First-principles data

* Cs2U2SnTe6 in #12: r2SCAN+rVV10 5p orbital population per Cs atom (occupied states) 6.0, DOS-weighted average of E − E_VBM over occupied Cs 5p states -9.12 eV, 6d orbital population per U atom (occupied states) 2.4, 5f orbital population per U atom (occupied states) 2.9, DOS-weighted average of E − E_VBM over occupied U 5f states -0.75 eV, 5s orbital population per Sn atom (occupied states) 1.9
* Hf2FeCo in #123: r2SCAN meta-GGA 5d orbital population per Hf atom (occupied states) 3.1, centroid of the occupied Hf 5d PDOS (EF = 0) -2.41 eV, 3d orbital population per Fe atom (occupied states) 6.9, centroid of the occupied Fe 3d PDOS (EF = 0) -1.54 eV, 3d orbital population per Co atom (occupied states) 7.8, centroid of the occupied Co 3d PDOS (EF = 0) -2.27 eV
* NaLaHgF6 in #143: r2SCAN meta-GGA 5d orbital population per La atom (occupied states) 0.9, DOS-weighted average of E − E_VBM over occupied La 5d states -2.19 eV, 4f orbital population per La atom (occupied states) 0.2, DOS-weighted average of E − E_VBM over occupied La 4f states -1.52 eV, 5d orbital population per Hg atom (occupied states) 10, DOS-weighted average of E − E_VBM over occupied Hg 5d states -2.93 eV
* Ti4Ni2Ga5 in #10: r2SCAN meta-GGA 4p orbital population per Ga atom (occupied states) 2.3, centroid of the occupied Ga 4p PDOS (EF = 0) -3.39 eV
* La2Co3IrP4 in P-4m2: r2SCAN meta-GGA 5d orbital population per La atom (occupied states) 2.4, centroid of the occupied La 5d PDOS (EF = 0) -3.40 eV, 4f orbital population per La atom (occupied states) 0.2, centroid of the occupied La 4f PDOS (EF = 0) -2.13 eV, 3d orbital population per Co atom (occupied states) 7.9, centroid of the occupied Co 3d PDOS (EF = 0) -1.82 eV
* La12Ni6Si in #204: r2SCAN meta-GGA 3p orbital population per Si atom (occupied states) 3.0, centroid of the occupied Si 3p PDOS (EF = 0) -1.78 eV
* Sc3RuRh2Al3 in #189: r2SCAN meta-GGA 3p orbital population per Al atom (occupied states) 2.2, centroid of the occupied Al 3p PDOS (EF = 0) -2.91 eV
* NiRuP in #216: r2SCAN meta-GGA 3d orbital population per Ni atom (occupied states) 8.8, centroid of the occupied Ni 3d PDOS (EF = 0) -2.27 eV, 4d orbital population per Ru atom (occupied states) 7.4, centroid of the occupied Ru 4d PDOS (EF = 0) -2.92 eV, 3p orbital population per P atom (occupied states) 3.5, centroid of the occupied P 3p PDOS (EF = 0) -5.78 eV
* La3RhAu2 in #12: r2SCAN meta-GGA 5d orbital population per La atom (occupied states) 2.1, centroid of the occupied La 5d PDOS (EF = 0) -2.37 eV, 4f orbital population per La atom (occupied states) 0.2, centroid of the occupied La 4f PDOS (EF = 0) -2.25 eV, 4d orbital population per Rh atom (occupied states) 8.4, centroid of the occupied Rh 4d PDOS (EF = 0) -2.63 eV
* LaBiF6 in #38: r2SCAN meta-GGA 6p orbital population per Bi atom (occupied states) 0.9, DOS-weighted average of E − E_VBM over occupied Bi 6p states -3.57 eV, 2p orbital population per F atom (occupied states) 5.6, DOS-weighted average of E − E_VBM over occupied F 2p states -2.11 eV
* Cs2PaF7 in C2/c: r2SCAN meta-GGA 5p orbital population per Cs atom (occupied states) 5.9, DOS-weighted average of E − E_VBM over occupied Cs 5p states -4.28 eV, 6d orbital population per Pa atom (occupied states) 1.3, DOS-weighted average of E − E_VBM over occupied Pa 6d states -2.63 eV, 5f orbital population per Pa atom (occupied states) 1.3, DOS-weighted average of E − E_VBM over occupied Pa 5f states -1.57 eV
* SrLaIn6 in #123: r2SCAN meta-GGA 5p orbital population per In atom (occupied states) 1.9, centroid of the occupied In 5p PDOS (EF = 0) -2.39 eV
* CuZnSb2 in #38: r2SCAN meta-GGA 5p orbital population per Sb atom (occupied states) 3.7, centroid of the occupied Sb 5p PDOS (EF = 0) -3.14 eV
* Ca2NiPt4Ge3 in #115: r2SCAN meta-GGA 4p orbital population per Ge atom (occupied states) 3.1, centroid of the occupied Ge 4p PDOS (EF = 0) -4.10 eV
* La2Ir in #36: r2SCAN meta-GGA 5d orbital population per La atom (occupied states) 2.2, centroid of the occupied La 5d PDOS (EF = 0) -1.98 eV, 4f orbital population per La atom (occupied states) 0.2, centroid of the occupied La 4f PDOS (EF = 0) -1.96 eV, 5d orbital population per Ir atom (occupied states) 8.0, centroid of the occupied Ir 5d PDOS (EF = 0) -2.57 eV
* C16H19BrO3S in #2: r2SCAN+rVV10 2p orbital population per C atom (occupied states) 2.8, DOS-weighted average of E − E_VBM over occupied C 2p states -4.80 eV, 1s orbital population per H atom (occupied states) 0.7, DOS-weighted average of E − E_VBM over occupied H 1s states -5.03 eV, 2p orbital population per O atom (occupied states) 4.5, DOS-weighted average of E − E_VBM over occupied O 2p states -4.13 eV
* Ba8PdPtAu2 in #10: r2SCAN meta-GGA 5d orbital population per Au atom (occupied states) 9.8, centroid of the occupied Au 5d PDOS (EF = 0) -4.88 eV
* BaHo2ZnO5 in #62: r2SCAN meta-GGA 5p orbital population per Ba atom (occupied states) 5.9, DOS-weighted average of E − E_VBM over occupied Ba 5p states -11.37 eV, 5d orbital population per Ho atom (occupied states) 1.3, DOS-weighted average of E − E_VBM over occupied Ho 5d states -2.92 eV, 3d orbital population per Zn atom (occupied states) 9.9, DOS-weighted average of E − E_VBM over occupied Zn 3d states -5.14 eV
* Pd5GaSi in P4/mmm: r2SCAN meta-GGA 3p orbital population per Si atom (occupied states) 2.7, centroid of the occupied Si 3p PDOS (EF = 0) -4.06 eV
* Ni2AgIn2 in #127: r2SCAN meta-GGA 5p orbital population per In atom (occupied states) 2.4, centroid of the occupied In 5p PDOS (EF = 0) -3.59 eV
* C10H12O14Y2 in #2: r2SCAN+rVV10 2p orbital population per O atom (occupied states) 4.7, DOS-weighted average of E − E_VBM over occupied O 2p states -3.07 eV
* CoIrSe6 in #2: r2SCAN meta-GGA 3d orbital population per Co atom (occupied states) 7.8, centroid of the occupied Co 3d PDOS (EF = 0) -2.18 eV, 5d orbital population per Ir atom (occupied states) 7.7, centroid of the occupied Ir 5d PDOS (EF = 0) -3.32 eV, 4p orbital population per Se atom (occupied states) 4.2, centroid of the occupied Se 4p PDOS (EF = 0) -3.95 eV
* EuGdH4 in #123: r2SCAN meta-GGA 5d orbital population per Eu atom (occupied states) 1.6, centroid of the occupied Eu 5d PDOS (EF = 0) -3.46 eV, 4f orbital population per Eu atom (occupied states) 6.8, centroid of the occupied Eu 4f PDOS (EF = 0) -0.37 eV, 5d orbital population per Gd atom (occupied states) 1.9, centroid of the occupied Gd 5d PDOS (EF = 0) -3.29 eV
* C2H8N6NiS2 in #14: r2SCAN+rVV10 1s orbital population per H atom (occupied states) 0.5, DOS-weighted average of E − E_VBM over occupied H 1s states -8.43 eV, 3p orbital population per S atom (occupied states) 4.4, DOS-weighted average of E − E_VBM over occupied S 3p states -3.12 eV